Calculated properties

the aqueous cleavage of the Ge-N bond of Ge(OH)3-NHGeH3 (a cluster model of germanium oxynitride) by H2O2 (keeping its O-O bond), 3 further explicit waters, etchant at 1 mol/L, associative path
functional: ωB97M-V/C-PCM//B3LYP-D4
remark: this method missed its lab check
Gibbs energy barrier at 25 °C (largest rise from the reactants or any minimum reached first): 64.8 kJ/mol
log10 of the Eyring rate per bond in s⁻¹ (25 °C, 1 mol/L of etchant): 1.4

the aqueous cleavage of the Si-O bond of SiH(GeH3)2-OH (a cluster model of SiGe) by acid hydrolysis with H3O⁺, 3 further explicit waters, etchant at 1 mol/L, associative path
functional: LC-ωPBE-D3(BJ)/SMD//B3LYP-D4
remark: this method missed its lab check; probably too high, as the hydronium must stay beside the bond
Gibbs energy barrier at 25 °C (largest rise from the reactants or any minimum reached first): 54.5 kJ/mol
log10 of the Eyring rate per bond in s⁻¹ (25 °C, 1 mol/L of etchant): 3.2

oxidation by aqueous ClO⁻ of the Si–H bond in silicon modeled as a Si(SiH3)2(OH)–H cluster, 3 further explicit waters, etchant at 1 mol/L, multistep oxidation
functional: r2SCAN-D4/SMD//B3LYP-D4
remark: this method missed its lab check; only the oxidant's O transfer was searched, and its Cl transfer may be much faster
Gibbs energy barrier at 25 °C (largest rise from the reactants or any minimum reached first): 32.4 kJ/mol
log10 of the Eyring rate per bond in s⁻¹ (25 °C, 1 mol/L of etchant): 7.1

Ge-Si bond oxidation in an aqueous medium with ClO⁻ as the oxidant (SiGe represented by a GeH3-SiH3 cluster), 3 further explicit waters, etchant at 1 mol/L, an alternative to the lowest path found, multistep oxidation
functional: r2SCAN-D4/SMD//B3LYP-D4
remark: this method missed its lab check; the vibrations don't confirm a saddle; only the oxidant's O transfer was searched, and its Cl transfer may be much faster; ωB97M-V's barriers for Ge and SiGe are far above those from measured etch rates
Gibbs energy barrier at 25 °C (largest rise from the reactants or any minimum reached first): 40.6 kJ/mol

breaking of the Si-O bond in a cluster model of SiO2, SiF3-OSi(OH)3, on reaction with F⁻ in the aqueous phase, 6 further explicit waters, etchant at 1 mol/L, associative path
functional: r2SCAN-D4/SMD//B3LYP-D4
remark: this method missed its lab check
Gibbs energy barrier at 25 °C (largest rise from the reactants or any minimum reached first): 28.1 kJ/mol
log10 of the Eyring rate per bond in s⁻¹ (25 °C, 1 mol/L of etchant): 7.9

H2F3⁻-induced splitting of the Si–N bond of the water-solvated silicon nitride cluster Si(NHSiH3)(NH2)2-NH2, 3 further explicit waters, etchant at 1 mol/L, an alternative to the lowest path found, associative path
functional: ωB97M-V/SMD//B3LYP-D4
remark: this method missed its lab check; ωB97M-V's Si-N barriers are far below those from measured etch rates
Gibbs energy barrier at 25 °C (largest rise from the reactants or any minimum reached first): 23.2 kJ/mol

the aqueous cleavage of the Si-O bond of Si(CH2OH)(OH)2-OSiH3 (a cluster model of a low-k film or a silane's monolayer) by H3PO4, 3 further explicit waters, etchant at 1 mol/L, associative path
functional: r2SCAN-D4/SMD//B3LYP-D4
remark: this method missed its lab check
Gibbs energy barrier at 25 °C (largest rise from the reactants or any minimum reached first): 57.3 kJ/mol
log10 of the Eyring rate per bond in s⁻¹ (25 °C, 1 mol/L of etchant): 2.8

HCl-assisted oxidation by H2O2 in water of the Ge-Si bond in a Ge(SiH3)3-SiH3 cluster representing SiGe, 3 further explicit waters, etchant at 1 mol/L, its parts already together, one-step oxidation
functional: ωB97M-V/C-PCM//B3LYP-D4
remark: this method missed its lab check; ωB97M-V's barriers for Ge and SiGe are far above those from measured etch rates
Gibbs energy barrier at 25 °C (largest rise from the reactants or any minimum reached first): 139.1 kJ/mol
log10 of the Eyring rate per bond in s⁻¹ (25 °C, 1 mol/L of preassociated etchant): -11.6

aqueous H2O2–HCl oxidation of the Ge–H bond of Ge(SiH3)3–H as a molecular model of SiGe, 3 further explicit waters, etchant at 1 mol/L, its parts already together, one-step oxidation
functional: PBE0-D3(BJ)/SMD//B3LYP-D4
remark: this method missed its lab check; ωB97M-V's barriers for Ge and SiGe are far above those from measured etch rates
Gibbs energy barrier at 25 °C (largest rise from the reactants or any minimum reached first): 105.1 kJ/mol
log10 of the Eyring rate per bond in s⁻¹ (25 °C, 1 mol/L of preassociated etchant): -5.6

tin-oxo resist model compound Sn(OH)3-OSn(OH)2CH3 undergoing Sn–O cleavage by HCl in aqueous medium, 3 further explicit waters, etchant at 1 mol/L, its parts already together, a path on which the metal first binds the new group
functional: ωB97M-V/C-PCM//B3LYP-D4
remark: this method missed its lab check; the metal has fewer neighbors than in many solids, so may react far more easily than its film; the metal may hold too few waters; ωB97M-V's barriers on metals are below measured ones; forms with a further bridge, which can be much lower, were left out
Gibbs energy barrier at 25 °C (largest rise from the reactants or any minimum reached first): 34.0 kJ/mol
log10 of the Eyring rate per bond in s⁻¹ (25 °C, 1 mol/L of preassociated etchant): 6.8

aqueous cleavage of the Si-O bond of Si-OH at a bridgehead of the cage Si(OSiH2O)3SiH (a cluster model of SiO2) by water, 3 further explicit waters, in pure water, an alternative to the lowest path found, associative path
functional: r2SCAN-D4/SMD//B3LYP-D4
remark: this method missed its lab check
Gibbs energy barrier at 25 °C (largest rise from the reactants or any minimum reached first): 74.3 kJ/mol

cleavage of the Ga–P bond by H3PO4 in water for the Ga(OH)2(H2O)-PH2 cluster model of GaP, 3 further explicit waters, etchant at 1 mol/L, a path on which the metal first binds the new group
functional: ωB97M-V/C-PCM//B3LYP-D4
remark: this method missed its lab check; the metal has fewer neighbors than in many solids, so may react far more easily than its film; the metal may hold too few waters; ωB97M-V's barriers on metals are below measured ones
Gibbs energy barrier at 25 °C (largest rise from the reactants or any minimum reached first): 72.7 kJ/mol
log10 of the Eyring rate per bond in s⁻¹ (25 °C, 1 mol/L of etchant): 0.1

attack of OH⁻, accompanied by N(CH3)4⁺, that cleaves the Si–N bond of Si(CH3)(OH)2-NHSiH3 (a molecular model of SiCN) in water, 3 further explicit waters, etchant at 1 mol/L, its parts already together, associative path
functional: r2SCAN-D4/SMD//B3LYP-D4
remark: this method missed its lab check; ωB97M-V's Si-N barriers are far below those from measured etch rates
Gibbs energy barrier at 25 °C (largest rise from the reactants or any minimum reached first): 63.9 kJ/mol
log10 of the Eyring rate per bond in s⁻¹ (25 °C, 1 mol/L of preassociated etchant): 1.6

the aqueous cleavage of the Ge-Ge bond of Ge(GeH3)(OH)2-GeH3 (a cluster model of germanium) by HF, 1 further explicit water, etchant at 1 mol/L, an alternative to the lowest path found, direct path with no adduct
functional: LC-ωPBE-D3(BJ)/SMD//B3LYP-D4
remark: this method missed its lab check; ωB97M-V's barriers for Ge and SiGe are far above those from measured etch rates
Gibbs energy barrier at 25 °C (largest rise from the reactants or any minimum reached first): 199.6 kJ/mol

aqueous Si-Si bond oxidation reaction Si(SiH3)(OH)2-SiH3 + H2O2 (cluster model of silicon), 6 further explicit waters, etchant at 1 mol/L, multistep oxidation
functional: PBE0-D3(BJ)/SMD//B3LYP-D4
remark: this method missed its lab check
Gibbs energy barrier at 25 °C (largest rise from the reactants or any minimum reached first): 74.3 kJ/mol
log10 of the Eyring rate per bond in s⁻¹ (25 °C, 1 mol/L of etchant): -0.2

aqueous oxidation of the Ge-Ge bond of GeH3-GeH3 (a cluster model of germanium) by H2O2 with NH3, 3 further explicit waters, etchant at 1 mol/L, its parts already together, one-step oxidation
functional: r2SCAN-D4/SMD//B3LYP-D4
remark: this method missed its lab check; ωB97M-V's barriers for Ge and SiGe are far above those from measured etch rates
Gibbs energy barrier at 25 °C (largest rise from the reactants or any minimum reached first): 103.9 kJ/mol
log10 of the Eyring rate per bond in s⁻¹ (25 °C, 1 mol/L of preassociated etchant): -5.4

the aqueous oxidation of the Si-Si bond of SiH(SiH3)F-SiH3 (a cluster model of silicon) by HO2⁻, 3 further explicit waters, etchant at 1 mol/L, multistep oxidation
functional: ωB97M-V/C-PCM//B3LYP-D4
remark: this method missed its lab check; another of the molecules may react from a side branch more easily
Gibbs energy barrier at 25 °C (largest rise from the reactants or any minimum reached first): 31.0 kJ/mol
log10 of the Eyring rate per bond in s⁻¹ (25 °C, 1 mol/L of etchant): 7.4

the aqueous cleavage of the Si-N bond of SiF2-NH in the ring SiF2NH(SiH2NH)3 (a cluster model of silicon nitride) by water (helped by H3PO4), 3 further explicit waters, etchant at 1 mol/L, an alternative to the lowest path found, associative path
functional: ωB97M-V/C-PCM//B3LYP-D4
remark: this method missed its lab check; ωB97M-V's Si-N barriers are far below those from measured etch rates
Gibbs energy barrier at 25 °C (largest rise from the reactants or any minimum reached first): 52.6 kJ/mol

aqueous Ga-N scission with HF2⁻ as the etching species (GaCl2(H2O)-NHGa(OH)2(H2O) cluster for GaN), 3 further explicit waters, etchant at 1 mol/L, a path on which the metal first binds the new group
functional: r2SCAN-D4/SMD//B3LYP-D4
remark: this method missed its lab check; the metal has fewer neighbors than in many solids, so may react far more easily than its film; the metal may hold too few waters; ωB97M-V's barriers on metals are below measured ones; forms with a further bridge, which can be much lower, were left out
Gibbs energy barrier at 25 °C (largest rise from the reactants or any minimum reached first): 55.9 kJ/mol
log10 of the Eyring rate per bond in s⁻¹ (25 °C, 1 mol/L of etchant): 3.0

the aqueous cleavage of the Si-N bond of Si(NH2)(OH)2-NH2 (a cluster model of silicon nitride) by F⁻ with NH4⁺, 3 further explicit waters, etchant at 1 mol/L, its parts already together, associative path
functional: DLPNO-CCSD(T)/CBS//B3LYP-D4 plus ωB97M-V/SMD solvation
remark: this method missed its lab check; ωB97M-V's Si-N barriers are far below those from measured etch rates
Gibbs energy barrier at 25 °C (largest rise from the reactants or any minimum reached first): 46.1 kJ/mol
log10 of the Eyring rate per bond in s⁻¹ (25 °C, 1 mol/L of preassociated etchant): 4.7

Si–Si bond scission by OH⁻ in water for the silicon model cluster Si(SiH3)(OH)2–SiH3, 1 further explicit water, etchant at 1 mol/L, associative path
functional: ωB97M-V/SMD//B3LYP-D4
remark: this method missed its lab check; with so few waters the barrier may be far off
Gibbs energy barrier at 25 °C (largest rise from the reactants or any minimum reached first): 42.4 kJ/mol
log10 of the Eyring rate per bond in s⁻¹ (25 °C, 1 mol/L of etchant): 5.4

GeH2(GeH3)-GeH3 + F⁻ reaction in water (Ge-Ge cleavage, Ge cluster model), 6 further explicit waters, etchant at 1 mol/L, direct path with no adduct
functional: LC-ωPBE-D3(BJ)/SMD//B3LYP-D4
remark: this method missed its lab check; ωB97M-V's barriers for Ge and SiGe are far above those from measured etch rates
Gibbs energy barrier at 25 °C (largest rise from the reactants or any minimum reached first): 157.0 kJ/mol
log10 of the Eyring rate per bond in s⁻¹ (25 °C, 1 mol/L of etchant): -14.7

the aqueous oxidation of the Ge-Si bond of GeH2-Si on an edge of a ten-atom cage cut from silicon and capped with H, as on a (100) face, with Si elsewhere (a cluster model of SiGe) by peracetic acid, 3 further explicit waters, etchant at 1 mol/L, an alternative to the lowest path found, one-step oxidation
functional: ωB97M-V/C-PCM//B3LYP-D4
remark: this method missed its lab check; ωB97M-V's barriers for Ge and SiGe are far above those from measured etch rates
Gibbs energy barrier at 25 °C (largest rise from the reactants or any minimum reached first): 139.3 kJ/mol

HF2⁻-induced cleavage of the Si-C bond of Si(OH)3-CF3 in water (cluster model of an as-deposited or plasma-treated low-k film), 3 further explicit waters, etchant at 1 mol/L, associative path
functional: LC-ωPBE-D3(BJ)/SMD//B3LYP-D4
remark: this method missed its lab check
Gibbs energy barrier at 25 °C (largest rise from the reactants or any minimum reached first): 75.5 kJ/mol
log10 of the Eyring rate per bond in s⁻¹ (25 °C, 1 mol/L of etchant): -0.4